DFT results

According to RPBE, AsH₃ on unpassivated CoSi₂(111), Si-Co-Si trilayer-terminated (coverage 0.91 per nm², intact) has a shortest bond from adsorbate As to surface Co of 2.34 Å.